DFT results

According to HSE06, C3A (Ca3Al2O6) (I4/mmm) has a HSE06 BTE lattice thermal conductivity κ_L in the best-conducting direction at room temperature of 8.06 W m-1 K-1.